Calculations on Ag2Bi3In4Ni2Sb (#5) with r2SCAN meta-GGA (remark: doubtful: the cell and its end members may not have kept one structure) yield a mixing enthalpy with respect to F222 AgIn2NiBi2 and F222 AgIn2NiSb2 of -4.839 meV per atom.